Computed values

Ba2LuWO6 (No. 139) by r²SCAN → DOS within ~0.4 eV of E<sub>F</sub> 0.325 states/eV per atom